Calculations on ordered Cs₀.₂₅Rb₀.₇₅Br₂ in Cm, monoclinic with r²SCAN+SOC yield an alloy formation enthalpy from the C2/m parent compounds CsBr₂ and RbBr₂ of 2.791 meV per atom.